First-principles data

r²SCAN gives tetragonal BaRhSn<sub>3</sub> [I4mm, no. 107] a wavelength (dip in reflectance) of 560 nm and a reflectance (dip in reflectance) of 47 %.
r²SCAN predicts that cubic Al<sub>4</sub>Pt<sub>13</sub>Y<sub>6</sub> [Im-3m, no. 229] has a wavelength (dip in reflectance) of 470 nm and a reflectance (dip in reflectance) of 40 %.
r2SCAN+rVV10 gives MgPt3O8 [R-3m] a wavelength (dip in reflectance) of 620 nm and a reflectance (dip in reflectance) of 16 %.
r²SCAN predicts that tetragonal Ba<sub>2</sub>CoCuN [P4/mmm, no. 123] has a wavelength (dip in reflectance) of 700 nm and a reflectance (dip in reflectance) of 33 %.
r²SCAN gives tetragonal Rh<sub>4</sub>YZn<sub>3</sub> [P4/mmm, no. 123] a wavelength (dip in reflectance) of 740 nm and a reflectance (dip in reflectance) of 47 %.
r²SCAN predicts that cubic AuCu<sub>4</sub>Tb [F-43m, no. 216] has a wavelength (dip in reflectance) of 740 nm and a reflectance (dip in reflectance) of 38 %.
r²SCAN predicts that monoclinic Ba<sub>3</sub>Ge<sub>2</sub>Si<sub>2</sub> [C2/m, no. 12] has a wavelength (dip in reflectance) of 460 nm and a reflectance (dip in reflectance) of 32 %.
r²SCAN gives BaMg4In2 [P42/mnm] a wavelength (dip in reflectance) of 490 nm and a reflectance (dip in reflectance) of 65 %.
r²SCAN predicts that tetragonal O<sub>3</sub>SrTa [P4/mbm, no. 127] has a wavelength (dip in reflectance) of 420 nm and a reflectance (dip in reflectance) of 2 %.
r2SCAN+rVV10 gives monoclinic Se<sub>4</sub>TaTi [P2/m, no. 10] a wavelength (dip in reflectance) of 460 nm and a reflectance (dip in reflectance) of 22 %.
r²SCAN predicts that La6CuIn5 [Cmmm] has a wavelength (dip in reflectance) of 620 nm and a reflectance (dip in reflectance) of 55 %.
r²SCAN gives Zr2CSb [R-3m] a wavelength (dip in reflectance) of 440 nm and a reflectance (dip in reflectance) of 38 %.
r²SCAN predicts that Mg5Ga6 [Cmmm] has a wavelength (dip in reflectance) of 520 nm and a reflectance (dip in reflectance) of 59 %.
r²SCAN gives NaCl-type AsPa a wavelength (dip in reflectance) of 600 nm and a reflectance (dip in reflectance) of 25 %.
r²SCAN gives tetragonal CoRhScTi [P4mm, no. 99] a wavelength (dip in reflectance) of 620 nm and a reflectance (dip in reflectance) of 46 %.
r²SCAN gives Sc6IrPt5 [Cmmm] a wavelength (dip in reflectance) of 460 nm and a reflectance (dip in reflectance) of 19 %.
r2SCAN+rVV10 gives monoclinic C<sub>10</sub>H<sub>8</sub>Br<sub>4</sub>Cu<sub>2</sub>S<sub>8</sub> [P2<sub>1</sub>/c, no. 14] a wavelength (dip in reflectance) of 690 nm and a reflectance (dip in reflectance) of 10 %.
r2SCAN+rVV10 predicts that monoclinic As<sub>2</sub>SeTeY<sub>4</sub> [P2/m, no. 10] has a wavelength (dip in reflectance) of 700 nm and a reflectance (dip in reflectance) of 10 %.
r²SCAN predicts that Zr6Rh5Zn [Immm] has a wavelength (dip in reflectance) of 440 nm and a reflectance (dip in reflectance) of 39 %.
r²SCAN gives CrPdAl2 [P4/mmm] a wavelength (dip in reflectance) of 530 nm and a reflectance (dip in reflectance) of 44 %.
r²SCAN predicts that orthorhombic B<sub>2</sub>Cr<sub>2</sub>Ir [Immm, no. 71] has a wavelength (dip in reflectance) of 670 nm and a reflectance (dip in reflectance) of 52 %.
r²SCAN predicts that tetragonal Co<sub>4</sub>TaTi<sub>5</sub> [P4/mmm, no. 123] has a wavelength (dip in reflectance) of 660 nm and a reflectance (dip in reflectance) of 49 %.
r²SCAN predicts that hexagonal N<sub>2</sub>SY<sub>4</sub>Zn [P-6m2, no. 187] has a wavelength (dip in reflectance) of 410 nm and a reflectance (dip in reflectance) of 22 %.
r²SCAN gives tetragonal BiSn<sub>8</sub> [I4/mmm, no. 139] a wavelength (dip in reflectance) of 520 nm and a reflectance (dip in reflectance) of 82 %.
r2SCAN+rVV10 gives hexagonal CaCu [P6<sub>3</sub>/mmc, no. 194] a wavelength (dip in reflectance) of 410 nm and a reflectance (dip in reflectance) of 39 %.
r²SCAN gives hexagonal IrRe [P-6m2, no. 187] a wavelength (dip in reflectance) of 720 nm and a reflectance (dip in reflectance) of 49 %.
r²SCAN predicts that Hf2MnIr [P4/mmm] has a wavelength (dip in reflectance) of 640 nm and a reflectance (dip in reflectance) of 48 %.
r²SCAN predicts that RhY4Se2S [P2/m, No. 10] has a wavelength (dip in reflectance) of 680 nm and a reflectance (dip in reflectance) of 21 %.
r²SCAN predicts that monoclinic Ir<sub>2</sub>La<sub>4</sub>S [C2/m, no. 12] has a wavelength (dip in reflectance) of 600 nm and a reflectance (dip in reflectance) of 29 %.
r²SCAN gives tetragonal Hf<sub>2</sub>P<sub>3</sub>Si [P-4m2, no. 115] a wavelength (dip in reflectance) of 690 nm and a reflectance (dip in reflectance) of 43 %.
r²SCAN predicts that tetragonal Ga<sub>2</sub>MgY<sub>2</sub> [P4/mbm, no. 127] has a wavelength (dip in reflectance) of 680 nm and a reflectance (dip in reflectance) of 42 %.
r²SCAN predicts that tetragonal Al<sub>2</sub>Ga<sub>2</sub>Sr [I4/mmm, no. 139] has a wavelength (dip in reflectance) of 720 nm and a reflectance (dip in reflectance) of 47 %.